{"compound": "a-InGaZnO4 (cooling rate 270 K/ps)", "system": "Ga atom (neighbours O at 1.86, 1.90, 1.95 and 1.99 Å; H at 1.72 Å; nearest metal Ga at 3.00 Å; 1.72 Å from the defect) at an O vacancy holding two H (charge +2; as one H on metal and a hydroxyl; the missing O was bonded to 2 In and 2 Ga; nearest metals Ga at 1.8 Å, In at 2.0 Å, Ga at 2.4 Å, In at 2.6 Å and In at 3.7 Å)", "method": "LAK on r2SCAN geometries", "remark": "such values missed their lab check; a learned potential made the glass", "⁷¹Ga quadrupole coupling C_Q (eQV_zz/h) [MHz]": 15.3, "asymmetry parameter η of the electric field gradient tensor": 0.59}
{"compound": "a 2-atom Mo cluster on α-cristobalite SiO2(101) with 4.9 Cl per nm²", "system": "lowest form found, unreacted with the surface", "method": "rev-vdW-DF2", "remark": "the same calculation in r2SCAN+rVV10 missed its lab check; rests on an intact structure that is metastable against reacting with the surface", "binding energy per atom relative to isolated adatoms (positive = bound) [eV]": 2.15, "binding energy of one atom to the rest of the adsorbed cluster, relative to an isolated adatom (positive if bound) [eV]": 4.31, "formation energy per metal atom (reference: bulk metal) [eV]": 4.37, "E_bind per atom, free-atom reference (positive = stable) [eV]": 2.39}